Computed values

According to HSE06+D3(BJ), Hf2TiSnS6Se2 (space group Cm) (remark: doubtful) has a theoretical E$_g$ of 0.37 eV.
At the vdW-DF3-opt2 level, a thin (10$\bar{1}$0)-oriented layer of Cu$_2$In$_3$Mg$_3$Rh (about 13 Å thick (on the ordered crystal's own axes), with Ga for the outermost In) shows a theoretical E$_g$ of 0.00 eV.